crystal  symmetry  system  functional  remark  result
Ni2B  I4/mcm  (100) surface, 5.0 Å film  r2SCAN  -  work function φ 4.35 eV
(100) orthorhombic GeNi surface  -  10.6 Å thin film  PBEsol  -  work function φ 4.72 eV
Zn2SSe  P3m1  -  PBE+D4  doubtful: it includes the strain energy of another functional's geometry  formation energy per atom -0.80 eV per atom
rock-salt PbTe  Fm-3m  (001) surface, 9.6 Å film  PBEsol  -  average nearest-neighbour interatomic distance 3.126 Å; film thickness measured between the outermost atomic centers 6.358 Å; minimum distance between any two atoms 3.073 Å